First-principles data

Compound; Space group; Case; Method; Result
BaO2F; #160; neutral F interstitial, 32 atoms per supercell; r2SCAN; DOS near EF (about ±0.4 eV) 0.731 states/eV per atom
In3MgSr4; #166; -; r2SCAN; "DOS near EF (about ±0.4 eV) 0.572 states/eV per atom; GH 18.81 GPa; VRH-averaged elastic modulus E 46.20 GPa; second-order elastic constant C11 61.60 GPa; second-order elastic constant C12 15.55 GPa; second-order elastic constant C13 7.91 GPa"